DFT results

[r2SCAN] Ag₂HgSiTe₄ in No. 121: electron-phonon coupling λ with 0.05 holes per atom in r2SCAN = 0.33, logarithmic mean energy of the phonons that couple with 0.05 holes per atom in r2SCAN = 6.0 meV, superconducting temperature by anisotropic theory with 0.05 holes per atom in r2SCAN = 0.0 K, superconducting temperature with 0.05 holes per atom in r2SCAN = 0.0 K
[r2SCAN] wurtzstannite Cu₂ZnSnS₄: electron-phonon coupling λ with 0.05 holes per atom in r2SCAN = 0.10, logarithmic mean energy of the phonons that couple with 0.05 holes per atom in r2SCAN = 13.9 meV, superconducting temperature by anisotropic theory with 0.05 holes per atom in r2SCAN = 0.0 K, superconducting temperature with 0.05 holes per atom in r2SCAN = 0.0 K
[r2SCAN] NaAg3Sc4S8 in C2: electron-phonon coupling λ with 0.05 holes per atom in r2SCAN = 0.44, logarithmic mean energy of the phonons that couple with 0.05 holes per atom in r2SCAN = 11.2 meV, superconducting temperature by anisotropic theory with 0.05 holes per atom in r2SCAN = 0.8 K, superconducting temperature with 0.05 holes per atom in r2SCAN = 0.7 K